Simulation summary

gas-phase dissociative ionization e⁻ + Ta(NtBu)H3 → TaH3 + NtBu⁺ (rearranged) + 2 e⁻ | CCSD(T)//ωB97X-D3(BJ) (remark: not checked against measurements) | thermochemical onset at 0 K: 12.97 eV
the gas-phase dissociative electron attachment e⁻ + Me2C=CH2 → CH3C(CH)CH3⁻ + H, parent molecule: isobutene | B2GP-PLYP-D3(BJ)//ωB97X-D3(BJ) (remark: not checked against measurements) | thermochemical onset at 0 K: 4.06 eV
the gas-phase dissociative ionization e⁻ + Mo(CO)2(NO) → Mo(CO)(NO) + CO⁺ + 2 e⁻ | r2SCAN-D4//ωB97X-D3(BJ) (remark: not checked against measurements; a ground state's spin is unsure) | thermochemical onset at 0 K: 15.76 eV
ZrF3⁻ + F dissociation channel of electron attachment to an isolated ZrF4 molecule | B2GP-PLYP-D3(BJ)//ωB97X-D3(BJ) (remark: not checked against measurements) | thermochemical onset at 0 K: 5.69 eV
the gas-phase dissociative electron attachment e⁻ + PHF → PH⁻ + F | CCSD(T)//ωB97X-D3(BJ) (remark: not checked against measurements) | thermochemical onset at 0 K: 3.67 eV
the gas-phase dissociative ionization e⁻ + IrMeF3 → IrF3 + CH3⁺ + 2 e⁻ | r2SCAN-D4//ωB97X-D3(BJ) (remark: not checked against measurements; a ground state's spin is unsure) | thermochemical onset at 0 K: 12.46 eV
ionizing electron–InF2(OH) collision in the gas phase that yields the InF2 cation, a neutral OH fragment and 2 free electrons | ωB97M-V//ωB97X-D3(BJ) (remark: not checked against measurements) | thermochemical onset at 0 K: 12.39 eV
gas-phase DEA reaction CHBrI2 + e⁻ → CBrI2 + H⁻ | ωB97M-V//ωB97X-D3(BJ) (remark: not checked against measurements) | thermochemical onset at 0 K: 3.16 eV
gas-phase dissociative ionization e⁻ + Ru(acac) → Ru⁺ + acac + 2 e⁻, acac: acetylacetonato | ωB97M-V//ωB97X-D3(BJ) (remark: not checked against measurements; a ground state's spin is unsure; an atom's spin-orbit lowering may be too small) | thermochemical onset at 0 K: 10.35 eV
the gas-phase dissociative ionization e⁻ + PMe2(NHMe) → PMe(NHMe) + CH3⁺ + 2 e⁻ | PBE0-D3(BJ)//ωB97X-D3(BJ) (remark: not checked against measurements) | thermochemical onset at 0 K: 12.83 eV
gas-phase DEA reaction BaF2 + e⁻ → BaF + F⁻ | ωB97M-V//ωB97X-D3(BJ) (remark: not checked against measurements) | thermochemical onset at 0 K: 2.77 eV
gas-phase dissociative ionization e⁻ + Zn(allyl)Me → ZnMe⁺ + allyl + 2 e⁻ | CCSD(T)//ωB97X-D3(BJ) (remark: not checked against measurements) | thermochemical onset at 0 K: 9.84 eV
gas-phase dissociative ionization e⁻ + TeH(NEtMe) → Te(NEtMe) + H⁺ + 2 e⁻ | ωB97M-V//ωB97X-D3(BJ) (remark: not checked against measurements) | thermochemical onset at 0 K: 15.97 eV
GeH3⁻ + NCO channel of dissociative attachment to GeH3(NCO) in the gas phase | r2SCAN-D4//ωB97X-D3(BJ) (remark: not checked against measurements) | thermochemical onset at 0 K: 2.41 eV
the gas-phase dissociative electron attachment e⁻ + Rh(Me-amd)(C2H4)2 → Rh(C2H4)2 + Me-amd⁻, Me-amd: N,N'-dimethylacetamidinato | B2GP-PLYP-D3(BJ)//ωB97X-D3(BJ) (remark: not checked against measurements) | thermochemical onset at 0 K: 1.82 eV
the gas-phase dissociative electron attachment e⁻ + MoOS → MoS + O⁻ | r2SCAN-D4//ωB97X-D3(BJ) (remark: not checked against measurements) | thermochemical onset at 0 K: 4.94 eV